compound, space group, system, theory, result
AlSiO₃, #162, "+1.5% biaxial strain in (0001), no Poisson relaxation", PET-MAD-S 1.6 (machine-learned potential), "energy relative to the unstrained cell 6.863 meV/atom; mean in-plane stress, positive in tension 6.631 GPa"
AgCuAu2Sn2, Immm, -1% uniaxial strain along [100], PET-OMat-S (machine-learned potential), "energy relative to the unstrained cell 0.298 meV/atom; uniaxial stress, positive in tension -0.451 GPa"
cadmium aluminum oxide (CdAl₂O₄), #11, "+2% biaxial strain in (001), no Poisson relaxation", PET-MAD-S 1.6 (machine-learned potential), "energy relative to the unstrained cell 10.61 meV/atom; mean in-plane stress, positive in tension 7.879 GPa"
CdSnAsSb, #9, uniaxial strain ε = +1% along [001], r²SCAN, "energy relative to the unstrained cell 0.558 meV/atom; uniaxial stress, positive in tension 0.619 GPa"
Sn₆Ge₅Si₅, #156, "+2% biaxial strain in (0001), no Poisson relaxation", SOGGA, "energy relative to the unstrained cell 9.346 meV/atom; mean in-plane stress, positive in tension 2.896 GPa"
ZrTi2VC4, C2/m, -3.6% biaxial strain in the (001) plane, PET-MAD-S 1.6 (machine-learned potential), "energy relative to the unstrained cell 49.15 meV/atom; mean in-plane stress, positive in tension -22.00 GPa"
Cd2Zn3S3Se2, R3m, "+2.4% uniaxial strain along [0001], other dimensions held", GGA-PBEsol, "energy relative to the unstrained cell 4.300 meV/atom; uniaxial stress, positive in tension 2.748 GPa"
zinc(II) selenide (ZnSe), #136, "+1.5% biaxial strain in (100), no Poisson relaxation", Stillinger-Weber (force field), "energy relative to the unstrained cell 6.003 meV/atom; mean in-plane stress, positive in tension 2.480 GPa"